[r2SCAN] Mg2Zn3 [Cmce]: main component V_zz of the EFG tensor at Mg = -0.53 ×10²¹ V/m², asymmetry parameter of the electric field gradient at Mg = 0.98, Mg NQCC (absolute value) = 2.56 MHz, max. NQR freq. (Mg) = 0.679 MHz
[r²SCAN+U] LiCuMnCl4 [Imma]: largest sphere-integrated spin magnetic moment = 4.47 Bohr magnetons, energy of the most stable non-altermagnetic spin configuration with respect to the most stable altermagnetic one = -2.1 meV per magnetic atom
[r²SCAN+rVV10] TiTlCsCl6 [#149]: main component V_zz of the EFG tensor at Cs = 0.45 ×10²¹ V/m², asymmetry parameter of the electric field gradient at Cs = 0.00, Cs NQCC (absolute value) = 0.037 MHz, max. NQR freq. (Cs) = 0.008 MHz, main component V_zz of the EFG tensor at Tl = 7.90 ×10²¹ V/m², asymmetry parameter of the electric field gradient at Tl = 0.00
[r2SCAN] Ag2GdO4 [#15]: avg. Bader charge (Ag) = 1.01 e, avg. Bader charge (Gd) = 2.22 e, avg. Bader charge (O) = -1.06 e
[r2SCAN] Nb6GeSb [#200]: real permittivity ε′ at 633 nm = 3.0, imaginary dielectric function ε_2(633 nm) = 27
[r2SCAN] SmOF [#62] (remark: 4f levels left out): energy above the ground-state hull = 35 meV/atom, ρ = 7.76 g/cm3 [lab value: SmOF (phase not stated): density = 7.17 g/cm³]
[r2SCAN] Au6Pd5Hf [#71]: absorptive part ε_2 of the interband dielectric function averaged from 800 to 2500 nm = 38
[r2SCAN] In2ZnCo3 [#123]: orbital-resolved DOS at E_F for Co 3d (eV⁻¹ per Co atom) = 0.49, orbital-resolved DOS at E_F for Zn 3d (eV⁻¹ per Zn atom) = 0.018, orbital-resolved DOS at E_F for In 5s (eV⁻¹ per In atom) = 0.011, orbital-resolved DOS at E_F for In 5p (eV⁻¹ per In atom) = 0.12
[r2SCAN] PtPd4Mn [#10]: magnetization M = 0.00 μB per atom
[r2SCAN] CuGdTeS [#14]: main component V_zz of the EFG tensor at Gd = -10.0 ×10²¹ V/m², asymmetry parameter of the electric field gradient at Gd = 0.66, Gd NQCC (absolute value) = 308 MHz, max. NQR freq. (Gd) = 165 MHz, main component V_zz of the EFG tensor at Cu = -1.79 ×10²¹ V/m², asymmetry parameter of the electric field gradient at Cu = 0.34
[r²SCAN+U+rVV10] GeV2I6 [#12]: mean Ge Bader volume = 18.8 Å³, mean V Bader volume = 13.5 Å³, mean I Bader volume = 42.9 Å³
[r²SCAN+U] TiAmSiO5 [#9]: volume = 12.2 Å^3/atom
[r2SCAN] PdRh2MgB [#123]: volume = 13.8 Å^3/atom
[r2SCAN] ThK3F8 [#221]: saturation magnetization = 0.054 T, P(E_F) = -100 %
[r²SCAN+rVV10] Bi2MgS4 [Fd-3m]: main component V_zz of the EFG tensor at Bi = -2.28 ×10²¹ V/m², asymmetry parameter of the electric field gradient at Bi = 0.00, Bi NQCC (absolute value) = 23.3 MHz, max. NQR freq. (Bi) = 3.88 MHz, main component V_zz of the EFG tensor at Mg = 0.00 ×10²¹ V/m², main component V_zz of the EFG tensor at S = 2.12 ×10²¹ V/m²
[r2SCAN] SnAgYS4 [#74]: calculated direct gap E_g^dir = 0.37 eV, calculated band gap in the presence of spin-orbit coupling = 0.37 eV
[r2SCAN] Pd8Ba2P [#38]: d_NN(Pd–P) = 2.28 angstrom, nearest-neighbour Pd–Pd distance = 2.69 angstrom, d_NN(Ba–Pd) = 3.10 angstrom
[r2SCAN] Y5Pd2In4 [Pbam]: indium 5p occupation number per atom = 2.3, occupied In 5p band center relative to the Fermi level = -2.11 eV
[r²SCAN+rVV10] CsAuBr4 [P21/c]: mean Cs Bader volume = 37.3 Å³, mean Au Bader volume = 24.2 Å³, mean Br Bader volume = 36.8 Å³
[r2SCAN] CaFr2H4 [#139]: effective mass of holes in the a–b plane = 0.77 mₑ, hole mass parallel to the c-axis = 7.1 mₑ
[r²SCAN+rVV10] AuY8Sb3Te4 [#166]: formation enthalpy = -1.44 eV atom⁻¹
[r²SCAN shifted to the HSE06 gap] Tl2U3HfO12 [R-3m]: E_onset (direct absorption, α = 1/μm) = 4.10 eV, calculated excess of the optical onset over the energy gap = 0.46 eV, E_onset (direct absorption, α = 10/μm) = 4.35 eV, direct absorption coefficient at 589 nm = 0.00 per μm, ideal solar conversion efficiency of a 0.5 micron thick PV cell without phonon-assisted absorption = 0.1 %
[r²SCAN+U] PtCoAgO4 [#74]: energy spacing of the two uppermost valence bands = 0.20 eV
[r2SCAN] NbScMg2N4 [#10]: ratio of bulk to shear moduli (K/G) = 1.35, compressional wave velocity = 9.14 km/s, transverse elastic wave velocity v_t = 5.58 km/s, Debye velocity = 6.16 km/s, Debye temperature θ_D = 833 K, κ_L,min = 2.3 W m⁻¹ K⁻¹
[r2SCAN] Sn2PdSrGe [#107]: formation enthalpy = -0.58 eV atom⁻¹
[r2SCAN] PaRbO3 [#221]: oxygen 2p occupation number per atom = 4.7, mean energy of the filled oxygen 2p states measured from the valence band edge = -1.80 eV
[r2SCAN] ZnPt8Y3 [#160]: density of states at the Fermi energy including spin-orbit interaction = 0.48 per eV per atom, spin-orbit-corrected cohesive energy E_coh = 5.57 eV atom⁻¹
[r2SCAN] WFeN2 [#194]: magnitude of the Fe spin magnetic moment with spin-orbit coupling = 3.36 Bohr magnetons
[r²SCAN+U] WLaSrBaO6 [#2]: single-crystal elastic constant C24 = 0.2 GPa, single-crystal elastic constant C25 = -1.6 GPa, single-crystal elastic constant C26 = 7.4 GPa, single-crystal elastic constant C34 = -1.9 GPa, single-crystal elastic constant C35 = -2.0 GPa, single-crystal elastic constant C36 = 6.7 GPa
[r²SCAN+SOC] Nb2CuSrO6F [#119]: hole-band spin splitting = 68 meV, spin-orbit-induced spin splitting in the conduction band = 0.00 meV
[r2SCAN] Pd2Rh3Fe3 [#71]: volume = 13.9 Å^3/atom
[r2SCAN] SnInAg2Sr [#44]: bulk elastic modulus = 54 GPa